Simulation summary

amorphous InGaZnO4, O atom (neighbours Ga at 1.89 Å (which has 5 O), Zn at 2.11 Å (4 O), In at 2.18 Å (6 O), In at 2.20 Å (6 O)), defect-free, quenched sample 4, 1 eV broadening, energy scale calibrated to ZnO's measured peak by LAK with a full core hole on r²SCAN geometries (remark: not checked against measurements; a learned potential made the glass) -> O K-edge XANES peak height (absolute cross section, peak 1 of 2) 0.93 Mb, maximum cross-section σ_max of O K-edge absorption peak 2 of 2 0.74 Mb